Calculated properties

Formula & Theory & Result \\
\hline
MoTe2/MoSi2N4 bilayer & r2SCAN+rVV10 with HSE06 band edges & E_c(top layer) - E_c(bottom layer) -0.0724 eV \\
Pm-3n V3Sb(100) on Pnma GeS(001) & r2SCAN+rVV10 & shortest interatomic distance across the interface 2.25 Å; dipole-induced potential shift at the interface -0.970 eV \\